DFT results

r²SCAN+rVV10 gives a free-standing (110) film of 2 cation layers cut from α-PbO2-type (Pbcn) TiO2 (indexed on a 4.5 × 5.5 × 4.9 Å cell, bare) (remark: not checked against measurements) a surface stress along the 4.88 Å cell edge (tensile positive) of -5.02 N/m, a surface stress σ_s perpendicular to the 4.88 Å cell vector (negative if compressive) of -1.67 N/m and an absolute in-plane shear surface stress parallel to the 4.88 Å cell edge of 0.00 N/m.